First-principles data

dissociative (e,2e) reaction of gas-phase AlH₂I leading to neutral AlHI and the H⁺ ion
functional: B2GP-PLYP-D3(BJ)//ωB97X-D3(BJ)
remark: not checked against measurements
Eth (thermochemical, 0 K): 16.97 eV

dipolar dissociation (DD) channel e⁻ + HCOCl → Cl⁻ + [HCO]⁺ + e⁻ (gas phase)
functional: B2GP-PLYP-D3(BJ)//ωB97X-D3(BJ)
remark: not checked against measurements
Eth (thermochemical, 0 K): 8.10 eV

gas-phase ion-pair formation e⁻ + SnMe3(iPr) → SnMe2(iPr)⁺ + CH3⁻ + e⁻
functional: ωB97M-V//ωB97X-D3(BJ)
remark: not checked against measurements
Eth (thermochemical, 0 K): 9.13 eV

gas-phase ion-pair formation e⁻ + GaMe(CF3) → GaMe⁺ + CF3⁻ + e⁻
functional: B2GP-PLYP-D3(BJ)//ωB97X-D3(BJ)
remark: not checked against measurements
Eth (thermochemical, 0 K): 7.51 eV